Computed values

[PBEsol at r2SCAN's lattice] wurtzite AlN (space group P63mc), Be on Al's site next to a vacancy of N, charge -1, Cs symmetry: average distance between the defect Be atom and 3 neighboring N atoms = 1.715 angstrom